Computed values

PBEsol + Kubo-Greenwood predicts that randomly distributed P_Co substitutional defects in Co (cobalt metal) (space group P6₃/mmc, hexagonal) (3.1 per 100 lattice sites, begun with parallel moments, atoms at rest, averaged over directions, two spin channels in parallel) (remark: not checked against measurements; spin mixing could raise it) has a residual resistivity ρ0 of 25.8 uOhm cm and a ρ_res/c (c = defect concentration) of 8.3 μΩ cm per % of sites.
r2SCAN meta-GGA predicts that a C_Si-Mg_Si pair in α-quartz silicon(IV) oxide (charge -2) (remark: such values missed their lab check) has an initial-state ΔBE(Si 2p) vs. defect-free crystal (single atom at r = 3.9 Å from defect center) of -2.51 eV, an initial-state ΔBE(O 1s) vs. defect-free crystal (single atom at r = 4.2 Å from defect center) of -1.19 eV and an initial-state ΔBE(Si 2p) vs. defect-free crystal (single atom at r = 4.5 Å from defect center) of -2.41 eV.
DFT (PBEsol) gives adsorbed Mo cluster of size n = 5 on Ta(110) (lowest form found, unreacted with the surface) (remark: the same calculation in r2SCAN+rVV10 missed its lab check) an energy released per atom when isolated adatoms aggregate into the cluster (positive if exothermic) of 0.58 eV, a detachment energy of one atom to an isolated adatom of 0.61 eV, an E_form per atom (vs. bulk metal) of 0.71 eV, a cluster binding energy per atom with respect to atoms in vacuum (> 0 if bound) of 6.41 eV and an energy to split into supported clusters of 3 and 2 atoms of 1.08 eV.
scalar-relativistic ωB97M-V predicts that a neutral O atom interacting with a neutral Si atom in vacuum (lowest electronic state found, head-on collision, by centre-of-mass energy) (remark: not checked against measurements) has a r_min(E = 1 eV) of 1.132 Å, a r_min(E = 3 eV) of 1.107 Å, a r_min(E = 10 eV) of 1.039 Å, a r_min(E = 30 eV) of 0.924 Å, a r_min(E = 100 eV) of 0.728 Å and a r_min(E = 300 eV) of 0.499 Å.
r2SCAN meta-GGA predicts that a freestanding 0.65-nm-thick (0001)-oriented thin film of Os (osmium) (space group P6₃/mmc, hexagonal) (3 atomic layers, 300 K, current along [11-20]) (remark: not checked against measurements) has a ballistic electrical conductance per unit transverse length of 12.3 G₀/nm, a Sharvin conductance per unit area of 1.47 ×10¹⁵ S/m², a ballistic conductance per unit area normalised by its bulk value of 1.25 and a conductivity relative to bulk at the same constant relaxation time of 1.09.
scalar-relativistic ωB97M-V gives an isolated pair of neutral Kr atoms (lowest electronic state found, relative to the separate atoms) (remark: the same calculation in r2SCAN missed its lab check on noble gases' repulsion below 80 eV) an interaction potential at an internuclear distance of 2.2 Å of 4.676 eV, an interaction potential at an internuclear distance of 2.4 Å of 2.478 eV, an interaction potential at an internuclear distance of 2.6 Å of 1.274 eV, an interaction potential at an internuclear distance of 2.8 Å of 0.629 eV, an interaction potential at an internuclear distance of 3 Å of 0.293 eV and an interaction potential at an internuclear distance of 3.25 Å of 0.097 eV.
r²SCAN-D4//PBE0-D3(BJ) predicts that the gas-phase reaction RuCp(allyl)(CO) + NH3 → Ru(allyl)(NH2)(CO) + CpH (remark: not checked against measurements) has a reaction enthalpy at 298 K of 202.0 kJ mol⁻¹.
HSE06 hybrid DFT gives Cr_Ti in anatase titanium(IV) oxide (space group I4₁/amd, tetragonal) (remark: this charge state isn't settled) a closest chromium–oxygen distance, charge state +3 of 1.60 Å, a chromium displacement from the lattice site in the +3 charge state of 0.25 Å, a closest chromium–oxygen distance, charge state +1 of 1.64 Å, a chromium displacement from the lattice site in the +1 charge state of 0.14 Å, a closest chromium–oxygen distance, charge state 0 of 1.78 Å and a chromium displacement from the lattice site in the 0 charge state of 0.09 Å.
scalar-relativistic CCSD(T) predicts that a neutral Mg atom interacting with a neutral Kr atom in vacuum (lowest electronic state found, classical scattering by the repulsive part of the potential, by centre-of-mass energy) (remark: not checked against measurements) has a MTCS at 100 eV of 3.60 Å², a MTCS at 300 eV of 1.95 Å², a MTCS at 1000 eV of 0.957 Å² and a MTCS at 3000 eV of 0.433 Å².
r2SCAN meta-GGA gives cubic In₂O₃ (space group Ia-3) in which Sc replaces 3.12% of the In atoms (9.5×10²⁰ cm⁻³) (periodic array of neutral dopants, site beside 6 O, at the undoped r2SCAN lattice, site symmetry 2, no spin-orbit coupling) (remark: not checked against measurements; another form is close in energy, and other methods may prefer it) a conduction-band velocity normalised to the undoped value, after correction for supercell folding, at the energy to which one electron per dopant would fill the band of 0.98, a spectral weight of the unfolded conduction band at the level corresponding to one electron per dopant of 98 %, a Sc-projected weight of the conduction band at the EF expected for one electron per dopant of 0.4 % and a CB weight on replaced host atom (undoped, at EF for n = N_dopant) of 1.7 %.
r²SCAN+rVV10 gives a surface Ge atom (bonded to 3 Ge; 0.7 Å below the surface's top heavy atom; one of 3 alike) of bare Ge(111), with adatoms and rest atoms (2×2) (remark: the real surface's full reconstruction is left out) an interatomic distance between bonded Ge atoms of 2.48 Å.
HSE06 (partly with r²SCAN force constants) + T-matrix and Boltzmann transport predicts that Fᵢ in cubic boron monoarsenide (space group F-43m, cubic) (charge -1, no free-carrier scattering, 1e20 defects/cm³) (remark: the same calculation in r2SCAN missed its lab check on dopants that give free carriers) has a lattice thermal conductivity at 300 K with a boundary scattering length of 20 nm of 22.4 W/(m K), a lattice thermal conductivity at 300 K with a boundary scattering length of 100 nm of 75.1 W/(m K) and a lattice thermal conductivity at 300 K with a boundary scattering length of 1000 nm of 194 W/(m K).
HSE06 (relaxed in HSE06) + transition-state theory with r²SCAN prefactors gives hydrogen interstitial (H_i) in amorphous In-Zn oxide with In:Zn = 2:1 (168-atom sample no. 7) (remark: a learned potential made the glass; the activation energy is too high, to judge by measurements) an activation energy for defect diffusion (charge +1, 100–400 °C) of 1.23 eV and a log10 of the frequency factor D0 for diffusion in cm²/s, charge +1, 100–400 °C of -2.0.
r²SCAN+rVV10 predicts that Zr(NMe2)4 adsorbed on amorphous Al2O3 with 7.2 OH per nm² (coverage 0.45 per nm², intact) (remark: one small patch, and a learned potential made the glass; the surface is metastable, as it has a lower form; at best metastable, as a reacted form is lower in r2SCAN+rVV10) has a shortest Zr(adsorbate)-O(surface) bond length of 2.55 Å, a shortest N(adsorbate)-Al(surface) bond length of 1.95 Å, a min. d(H···N), H-bond with surface O-H as the donor of 2.04 Å, a maximum change in Zr–N bond length upon adsorption of 0.262 Å and a maximum change in C–N bond length upon adsorption of 0.024 Å.
r²SCAN with HSE06 band edges predicts that Fe_Ga in cubic gallium monophosphide (in the growth that favours it most, with chemical potentials relative to the elements of -0.09 eV for Fe and -0.25 eV for Ga) (remark: not checked against measurements) has an energy of formation for net charge 0 with the electron chemical potential at the VBM of 1.45 eV, an energy of formation for net charge -1 with the electron chemical potential at the VBM of 2.39 eV, an energy of formation for net charge -2 with the electron chemical potential at the VBM of 4.26 eV and a midgap formation energy of 1.26 eV.
rev-vdW-DF2 gives the elementary step CHOH* → COH* + H* on the Si-terminated (011) surface of PtSi (axes b < a < c) (remark: this method missed its lab check) a reaction barrier measured from the adsorbed reactant of 1.51 eV.
PBE0-D3(BJ)//ωB97X-D3(BJ) predicts that gaseous InCl2(OSiH3) (name: dichloro(siloxo)indium) (remark: not checked against measurements; the ion is at best metastable) has an adiabatic ionization energy (AIE) of 9.75 eV.
rev-vdW-DF2 predicts that the reaction Ru(acac)2(CO)2(g) + 6 H2O(g) → Ru(s) + 12 CO(g) + 13 H2(g) (acac: acetylacetonate) (remark: this method missed its lab check, putting depositions too far uphill) has a ΔEel for the reaction of 18.61 eV, a free energy change of the reaction at 200 °C, 1 bar of each gas of 3.61 eV, a free energy change of the reaction at 300 °C, 1 bar of each gas of 1.15 eV and a free energy change of the reaction at 400 °C, 1 bar of each gas of -1.32 eV.
HSE06 on r²SCAN+rVV10 geometries predicts that polar orthorhombic (Pca21) Hf0.5Zr0.5O2 with Ca on 3.12% of the cation sites and compensating vacancies on 1.56% of the O sites ((111) film at +2% biaxial strain, one quasi-random Zr16Hf15CaO63 cell, lowest unconstrained path found for polarization reversal in 32 formula units) (remark: not checked against measurements) has an activation barrier for ferroelectric switching of 26.5 meV per formula unit.
LAK on r²SCAN geometries predicts that Sn-substituted InP (F-43m, In-site dopant fraction 6.25%, dopant concentration 1.2×10²¹ cm⁻³) (periodic array of neutral dopants, at the undoped r2SCAN+rVV10 lattice, no spin-orbit coupling) (remark: not checked against measurements; its carriers are neither clearly free nor bound) has a doping-induced shift of the lowest sublevel of the split conduction band edge (majority spin) of -0.270 eV, a spectral weight of the lowest level arising from conduction-band-edge splitting in the majority-spin channel of 85 %, a change in energy on doping of the second-lowest component of the split majority-spin conduction band edge of 0.710 eV and a spectral weight of the second-lowest level into which the conduction band edge splits (majority spin) of 13 %.
HSE06 on r²SCAN geometries predicts that an O atom (bonded to 2 In, 1 Ga and 1 Zn; 3.17 Å from the defect) (the lower in coupling of 2 such) at an O vacancy (charge +2; the missing O was bonded to 2 Ga and 1 Zn; nearest metals Zn at 2.3 Å, Ga at 2.5 Å, Ga at 2.7 Å, In at 3.3 Å and Ga at 3.8 Å) in low-density a-InGaZnO₄ (ρ = 5.24 g/cm³) (remark: such values missed their lab check; a learned potential made the glass; includes a lasting rearrangement of the glass) has a nuclear quadrupole coupling constant C_Q of ¹⁷O of -3.36 MHz.
PBE0-D3(BJ)//ωB97X-D3(BJ) gives Pb(OH)₄ → Pb(OH)₃ + OH (gas phase) (remark: not checked against measurements) a BDE(0 K) of 2.31 eV.
r²SCAN-D4//ωB97X-D3(BJ) predicts that gaseous NbFCl3⁻ (triplet, anion of: trichlorofluoroniobium) (remark: the singlet is spin-contaminated, so the true gap is probably about twice this) has a singlet–triplet splitting ΔEST (singlet minus triplet, no ZPE) of 0.42 eV.
scalar-relativistic r²SCAN gives an isolated pair of neutral B and Re atoms (lowest electronic state found, classical scattering by the repulsive part of the potential, B striking Re at rest, by laboratory energy) (remark: not checked against measurements) a nuclear stopping cross section per target atom at a projectile energy of 106 eV of 27.6 eV Å², a nuclear stopping cross section per target atom at a projectile energy of 317 eV of 48.6 eV Å², a nuclear stopping cross section per target atom at a projectile energy of 1058 eV of 78.5 eV Å² and a nuclear stopping cross section per target atom at a projectile energy of 3174 eV of 108 eV Å².